CsFe2O4 (space group I-4, no. 82) was studied in r2SCAN+U, where its volume equals 19.2 Å³/atom.

Within r2SCAN+rVV10, CdSiTe4Tl2 (space group I-42m, no. 121) is found to have a volume of 31.5 Å³/atom.

Within DFT-r2SCAN, Ge3IrNi3Sb (space group Pm, no. 6) is found to have a volume of 14.9 Å³/atom.

Within PBEsol+DMFT at 600 K, paramagnetic, FeLi2O3 (space group Cc, no. 9) (double counting: following, kelvin: 600) is found to have a gap of the paramagnet by DMFT of 0.3 eV, a paramagnet's largest lasting local moment along one axis by DMFT of 3.8 μB and a largest instantaneous local moment along one axis by DMFT of 3.95 μB.

In4La5Pt2 (space group Pbam, no. 55) was studied in DFT-r2SCAN, where its largest atomic moment equals 0.11 μB, its magnetisation equals 0.01 T, its size of the spin polarisation at Fermi level equals 6 % and its lead of parallel spins over the best other order equals 4 meV per magnetic atom.

Within r2SCAN+rVV10, Cl4HgLiRb (space group Ama2, no. 40) is found to have a magnetic moment of 0.00 μB/atom.

HgSe4SiSr (space group Ama2, no. 40) was studied in DFT-HSE06, where its computed least direct gap equals 2.49 eV.

MgNi4Sc (space group F-43m, no. 216) (element: H) was studied in DFT-r2SCAN, where its mean binding energy of H in the voids equals 0.09 eV per atom, its swelling on filling with H equals 25.8 %, its H atoms taken up per formula unit equals 6, its energy above rivals once filled with H equals 52 meV per atom and its volume that each H atom adds equals 3.4 Å³.

Within DFT-HSE06, Al2BF3O3 (space group R32, no. 155) is found to have a computed band gap of 8.95 eV.

Within r2SCAN+U, Cl6CrRu (space group P-62m, no. 189) is found to have a volume of 25.2 Å³/atom.

Cu3MnTe4 (space group P-43m, no. 215) was studied in DFT-r2SCAN (remark: the magnetic order is undecided), where its largest atomic moment equals 3.78 μB, its magnetisation equals 0.16 T, its size of the spin polarisation at Fermi level equals 8 % and its lead of parallel spins over the best other order equals 7 meV per magnetic atom.

Within DFT-PBE, F6Li2RbY (space group P4/n, no. 85) is found to have a density of 3.63 g/cm³, an energy above competing phases of 128 meV/atom and a cohesive energy of 4.78 eV/atom.